Simulation summary

When the reaction 1/2 O2(g) → O(surface) on O adsorbed on clean Al(100), coverage 25.1 nm⁻² (1.27 nm² cell) is calculated with r2SCAN+rVV10 (remark: this method missed its lab check; a rebuilt layer, which a real surface needn't reach), the avg. reaction energy, zero to current coverage is -5.24 eV and the ΔE<sub>r</sub> averaged over the coverage interval starting at 18.9 nm⁻² and ending at this coverage is -5.49 eV. We ran HSE06//r2SCAN+rVV10 on the reaction HF(g) → HF(surface, split or whole) on H-saturated Si(111) (one H bonded to each top Si atom) after 3.5 HF per nm² have been adsorbed (1.15 nm² cell) (remark: r2SCAN+rVV10 missed its lab check on metals; a rebuilt layer, which a real surface needn't reach) and found that its avg. reaction energy, zero to current coverage is -0.93 eV and its ΔE<sub>r</sub> averaged over the coverage interval starting at 2.6 nm⁻² and ending at this coverage is -0.92 eV. When the reaction 1/2 F2(g) → F(surface) on initially bare RuAl(110), after adsorbing 16.0 F per nm² (1.00 nm² cell) is calculated with RPBE//r2SCAN+rVV10 (remark: r2SCAN+rVV10 missed its lab check; a rebuilt layer, which a real surface needn't reach; r2SCAN+rVV10's magnetism here may be an artefact), the avg. reaction energy, zero to current coverage is -3.73 eV and the ΔE<sub>r</sub> averaged over the coverage interval starting at 12.0 nm⁻² and ending at this coverage is -3.64 eV. When the reaction O(surface) + Br2(g) → 2 Br(surface) + 1/2 O2(g) on previously bare (111) facet of bixbyite-phase In<sub>2</sub>O<sub>3</sub> on which O atoms at an areal density of 5.1 nm⁻² have each been replaced with 2 Br (1.78 nm² cell) is calculated with rev-vdW-DF2//r2SCAN+rVV10 (remark: not checked against measurements; a rebuilt layer, which a real surface needn't reach), the avg. reaction energy, zero to current coverage is -0.38 eV. When the reaction O(surface) + F2(g) → 2 F(surface) + 1/2 O2(g) on initially bare monoclinic HfO2(-111), after replacing 0.8 O per nm² by 2 F each (1.31 nm² cell) is calculated with HSE06//r2SCAN+rVV10 (remark: not checked against measurements), the avg. reaction energy, zero to current coverage is -5.52 eV. When the reaction O(surface) + 2 HF(g) → 2 F(surface) + H2O(g) on initially bare MgO(100), after replacing 2.8 O per nm² by 2 F each (1.41 nm² cell) is calculated with HSE06//r2SCAN+rVV10 (remark: not checked against measurements; a rebuilt layer, which a real surface needn't reach), the avg. reaction energy, zero to current coverage is -2.02 eV and the ΔE<sub>r</sub> averaged over the coverage interval starting at 0.7 nm⁻² and ending at this coverage is -2.25 eV. When the reaction HBr(g) → HBr(surface, split or whole) on HBr-covered AlN(10-10) (2.2 HBr/nm², initially bare) (0.93 nm² cell) is calculated with r2SCAN+rVV10 (remark: not checked against measurements), the avg. reaction energy, zero to current coverage is -3.72 eV and the ΔE<sub>r</sub> averaged over the coverage interval starting at 1.1 nm⁻² and ending at this coverage is -3.93 eV. When the reaction O(g) → O(surface) on O adsorbed on clean Ru(0001), coverage 11.9 nm⁻² (0.76 nm² cell) is calculated with r2SCAN+rVV10 (remark: this method missed its lab check), the avg. reaction energy, zero to current coverage is -5.52 eV. When the reaction H(surface) + HBr(g) → Br(surface) + H2(g) on Si<sub>0.5</sub>Ge<sub>0.5</sub>(100)-(2×1), with one H on each dimer atom, after replacing 1.6 H per nm² by Br (1.23 nm² cell) is calculated with rev-vdW-DF2//r2SCAN+rVV10 (remark: r2SCAN+rVV10 missed its lab check on metals; one random arrangement of the alloy), the avg. reaction energy, zero to current coverage is -0.92 eV and the ΔE<sub>r</sub> averaged over the coverage interval starting at 0.8 nm⁻² and ending at this coverage is -0.93 eV. When the reaction HCl(g) → HCl(surface, split or whole) on (0001) face of β-Si<sub>3</sub>N<sub>4</sub> (6.0 NH<sub>2</sub> + 6.0 NH per nm²) after adsorption of 4.0 HCl per nm² (1.50 nm² cell) is calculated with r2SCAN+rVV10 (remark: not checked against measurements), the avg. reaction energy, zero to current coverage is -1.11 eV and the ΔE<sub>r</sub> averaged over the coverage interval starting at 2.7 nm⁻² and ending at this coverage is -0.91 eV. We ran RPBE//r2SCAN+rVV10 on the reaction 1/2 N2(g) → N(surface) on N adsorbed on clean Cu(111), coverage 18.2 nm⁻² (0.66 nm² cell) (remark: r2SCAN+rVV10 missed its lab check; a rebuilt layer, which a real surface needn't reach) and found that its avg. reaction energy, zero to current coverage is 1.60 eV and its ΔE<sub>r</sub> averaged over the coverage interval starting at 13.7 nm⁻² and ending at this coverage is 1.85 eV. When the reaction H(g) → H(surface) on WZ-ZnO(10-10) (clean surface + 17.9 H_ads per nm²) (1.34 nm² cell) is calculated with rev-vdW-DF2//r2SCAN+rVV10 (remark: not checked against measurements; a rebuilt layer, which a real surface needn't reach), the avg. reaction energy, zero to current coverage is -2.56 eV. When the reaction O(surface) + F2(g) → 2 F(surface) + 1/2 O2(g) on surface obtained from bare a-InGaZnO<sub>4</sub> by exchanging 6.0 O per nm² for 2 F apiece (1.16 nm² cell) is calculated with rev-vdW-DF2//r2SCAN+rVV10 (remark: not checked against measurements; one patch of a glass that a learned potential made), the avg. reaction energy, zero to current coverage is -4.53 eV. We ran HSE06//r2SCAN+rVV10 on the reaction HF(g) → F(surface) + 1/2 H2(g) on initially clean GaN(10-10) after adsorption of 12.2 F atoms per nm² (0.99 nm² cell) (remark: not checked against measurements; a rebuilt layer, which a real surface needn't reach) and found that its avg. reaction energy, zero to current coverage is -0.25 eV. We ran r2SCAN+rVV10 on the reaction 1/2 H2(g) → H(surface) on H adsorbed on clean Ni(110), coverage 2.9 nm⁻² (0.68 nm² cell) (remark: this method missed its lab check; its electronic state is in doubt) and found that its avg. reaction energy, zero to current coverage is -0.50 eV and its ΔE<sub>r</sub> averaged over the coverage interval starting at 1.5 nm⁻² and ending at this coverage is -0.51 eV. When the reaction OH(surface) + HF(g) → F(surface) + H2O(g) on α-quartz SiO<sub>2</sub>(0001) surface bearing 9.7 geminal silanols per nm², with 9.7 OH per nm² then replaced by F (1.44 nm² cell) is calculated with HSE06//r2SCAN+rVV10 (remark: not checked against measurements), the avg. reaction energy, zero to current coverage is -0.23 eV and the ΔE<sub>r</sub> averaged over the coverage interval starting at 6.3 nm⁻² and ending at this coverage is -0.24 eV.